Calculated properties

Cr3S4, sheet | DFT-PBEsol | DOS within ~0.2 eV of EF: 0.576 states/eV per atom | spin polarisation of the electronic states near the Fermi level: 58.91 % | maximum atom-resolved spin moment: 2.871 μB
Nb2TaCN2 (P-6m2, No. 187), (0001) plane strained biaxially by +4.5%, remaining dimensions unchanged | DFT-PBEsol | DOS within ~0.2 eV of EF: 0.457 states/eV per atom | strain energy: 96.91 meV/atom | average in-plane stress (σxx + σyy)/2 (tensile > 0): 29.08 GPa